First-principles data

compound, symmetry, method, spectral width of the hyperbolic regime [eV], mean imaginary part of the interband dielectric function from 800 to 2500 nm
rhombohedral LaPd4ZnAl2, No. 166, r2SCAN, 0.00, 48
orthorhombic ScRhAl2, No. 63, r2SCAN, 0.00, 34
rhombohedral BaSrPdIn, No. 160, r²SCAN+rVV10, 0.00, 27
tetragonal Y2ScGa2, No. 127, r2SCAN, 0.00, 38
orthorhombic CaYPt2In4, No. 38, r2SCAN, 0.00, 28
orthorhombic Sc2ZnSe, No. 63, r2SCAN, 0.00, 32
tetragonal TiTa5Nb2, No. 139, r2SCAN, 0.00, 21
La3Pt7Ag2, R-3m, r2SCAN, 0.00, 44